First-principles data

1. LiMgGa2AlTe4 in P21/c: r2SCAN+rVV10 calculated Kane energy parameter of the lowest vertical band-to-band transition 0.72 eV
2. MgAs2Se4 in C2/m: DFT (r2SCAN) rigidity modulus 10 GPa, Young's modulus of elasticity 26 GPa
3. LiMgB3C3 (0001) in P6322, No. 182: DFT (r2SCAN) work function Φ 3.1 eV
4. Ca2BiNbO6 (calcium bismuth niobium oxide) in P21/c, No. 14: DFT (r2SCAN) atomic volume 14 A^3/atom